Formula & Symmetry & Theory & Mean atomic volume [A^3/atom] \\
\hline
La₂PtAgZn₄ & #38 & SevenNet-l3i5 (machine-learned potential) & 20.6 \\